DFT results

compound, symmetry, case, method, result
Lu2Ti3O7S2, Cmc21, -, HSE06, computed band-gap energy 1.93 eV
rubidium lanthanum titanium oxide Rb2La2Ti3O10, P21/c, -, r2SCAN, weighted surface energy of the Wulff shape 0.33 J/m2; area fraction of the dominant facet family in the Wulff shape 78 %; flatness of the minimum-surface-energy crystal shape 6.11; elongation of the Wulff shape 1.01; Wulff shape sphericity Ψ 0.55; E_form (5 nm NP) -3.247 eV per atom
ordered Hf2.5Zr1.5AsN4Te, P3m1, -, r2SCAN, crystallographic density D_x 8.79 g/cc; energy relative to the most stable decomposition products 24 meV per atom; atomization energy per atom 6.47 eV per atom; N(E_F) 0.15 per eV per atom
Au2Ti6N5, R-3m, (0001) surface, r2SCAN, work function φ 4.22 eV
Hf2MnIr, Fm-3m, -, r2SCAN, K_0 203 GPa
ordered Mg0.5Zn0.5HfAl4, Pmmm, -, r2SCAN, total magnetic moment per atom 0.00 Bohr magnetons per atom
Fe-Ni-Al compound Fe4Ni5Al10, P4/m, -, r2SCAN, volume per atom 12.3 Å³ per atom
ZnGaON, R3m, -, r2SCAN+rVV10, formation enthalpy -1.19 eV per atom